Computed values

We ran HSE06 ΔSCF on r2SCAN+rVV10 geometries on a surface Zr atom (bonded to 6 O, and to As of the adsorbate; 1.6 Å below the adsorbate-free surface's top heavy atom) beside intact adsorbed AsH3 on hydroxylated monoclinic ZrO2(-111), with 4.5 bridging OH per nm² (coverage 0.75 per nm²) (remark: its lab check passed, but had no case like this; less sure for a transition metal in a compound) and found that its ΔBE(Zr 3d5/2) vs. the substrate peak is -0.28 eV.